a study of an altermagnet's splitting in HSE06 (with r2SCAN's k-mesh correction) run on LiAgCoF6 (P4_2nm, #102) (remark: from a coarse k-mesh) finished: average altermagnetic splitting ⟨ΔE⟩ from HSE06 = 0.052 eV
r2SCAN+rVV10 run on LuCuTe2 (P2/m, #10) finished: total magnetic moment per atom = 0.00 Bohr magnetons per atom